Simulation summary

When the reaction Mo((CH3)3CN)2(N(CH3)2)2* → Mo((CH3)3CN)2(N(CH3)2)* + N(CH3)2* on Mo(110) precovered with 24.0 B per nm² (lateral cell area: 1.75 nm²) is calculated with rev-vdW-DF2 (remark: this method missed its lab check on clean surfaces' barriers; the search may have missed a lower arrangement of the layer), the forward barrier Ea,fwd, referenced to the adsorbed reactant is 0.42 eV and the ETS − E(gas-phase reactant) is -3.51 eV.
When NH3* dissociation to NH2* + H* at the (10-15) surface of ruthenium is calculated with r²SCAN+rVV10//rev-vdW-DF2 (remark: the same calculation in rev-vdW-DF2 missed its lab check), the forward barrier Ea,fwd, referenced to the adsorbed reactant is 0.86 eV and the ETS − E(gas-phase reactant) is -0.62 eV.